Cu₂PbS₂Te (space group #44), pressurized to 0.5 GPa by DFT-r2SCAN (remark: doubtful: it relaxed to a cell whose proportions differ from the given one's by over 8%) → V/N 23 A^3/atom